Simulation summary

According to r²SCAN, ZrSnGe (space group P4/nmm, #129) has a net magnetic moment μ of 0.00 μ_B/atom. At the r²SCAN level, Ca2Ga(CN2)2N (space group P2_1/m, #11) shows a net magnetic moment μ of 0.00 μ_B/atom. At the r²SCAN+rVV10 level, Rb3TlI4 (space group R-3m) shows a net magnetic moment μ of 0.00 μ_B/atom. According to r²SCAN+rVV10, Ni3Ga2Sb4 (space group P-3m1, #164) has a net magnetic moment μ of 0.00 μ_B/atom. At the r²SCAN level, MgAl2(AsO4)2(OH)2·8H2O (space group P-1) shows a net magnetic moment μ of 0.00 μ_B/atom. At the r²SCAN+rVV10 level, Mg2VSe4F (space group Pm, #6) (remark: the magnetic order is undecided) shows a net magnetic moment μ of 0.13 μ_B/atom. According to r²SCAN+rVV10, Al3NTe3 (space group P1, #1) has a net magnetic moment μ of 0.00 μ_B/atom. At the r²SCAN level, CaCuSnS2 (space group Pm, #6) shows a net magnetic moment μ of 0.00 μ_B/atom. According to r²SCAN+U, GaTiO3 (space group Pca2_1, #29) has a net magnetic moment μ of 0.00 μ_B/atom. At the r²SCAN level, Cr5B2 (space group Cmmm, #65) shows a net magnetic moment μ of 0.00 μ_B/atom. According to PBEsol, V7Tc7Ni3Al4B14 (space group Amm2) has a net magnetic moment μ of 0.00 μ_B/atom. According to r²SCAN, ZrGe3 (space group I4/mmm, #139) has a net magnetic moment μ of 0.00 μ_B/atom. According to r²SCAN, Mn2Ni (space group Immm) has a net magnetic moment μ of 0.00 μ_B/atom. According to PBE0, BaMn3FeF11 (space group P6_3, #173) has a net magnetic moment μ of 0.62 μ_B/atom. According to r²SCAN, LiSiBO4 (space group Pc, #7) has a net magnetic moment μ of 0.00 μ_B/atom. According to r²SCAN+rVV10, CoPdSb2 (space group P-3m1, #164) has a net magnetic moment μ of 0.00 μ_B/atom. According to r²SCAN+rVV10, NiScAlS4 (space group P4_122, #91) has a net magnetic moment μ of 0.00 μ_B/atom. According to r²SCAN+rVV10, InSn3Sb (space group R3m, #160) has a net magnetic moment μ of 0.00 μ_B/atom. According to PBEsol, TaV2Mo2C3 (space group I4/mmm, #139) has a net magnetic moment μ of 0.00 μ_B/atom. At the r²SCAN level, Re4OsC (space group P-3m1, #164) shows a net magnetic moment μ of 0.00 μ_B/atom. At the r²SCAN level, Zr7CN8 (space group C2/m, #12) shows a net magnetic moment μ of 0.00 μ_B/atom. According to r²SCAN+U, SrCuFeO3 (space group Cmce, #64) has a net magnetic moment μ of 0.00 μ_B/atom. According to r²SCAN+rVV10, CoFeSe3 (space group P2_1/m, #11) has a net magnetic moment μ of 0.00 μ_B/atom. According to r²SCAN, NiCuSi2 (space group P-42m, #111) has a net magnetic moment μ of 0.00 μ_B/atom. According to r²SCAN, AlRhZrO5 (space group Pbam) has a net magnetic moment μ of 0.00 μ_B/atom. At the r²SCAN level, Sr7CoRh2 (space group Cmc2_1, #36) shows a net magnetic moment μ of 0.00 μ_B/atom. At the r²SCAN level, BaVO3 (space group P6_3/mmc, #194) shows a net magnetic moment μ of 0.10 μ_B/atom. According to r²SCAN+U, Ba2MnF7 (space group P-1, #2) has a net magnetic moment μ of 0.00 μ_B/atom. According to HSE06, Na10CaIn8TiS20 (space group P2/m, #10) has a net magnetic moment μ of 0.00 μ_B/atom. According to r²SCAN, GdV (space group Cmcm) has a net magnetic moment μ of 3.99 μ_B/atom. According to r²SCAN, Mn2Al9 (space group Amm2, #38) has a net magnetic moment μ of 0.00 μ_B/atom. According to r²SCAN+rVV10, Hg2OS (space group P1) has a net magnetic moment μ of 0.00 μ_B/atom.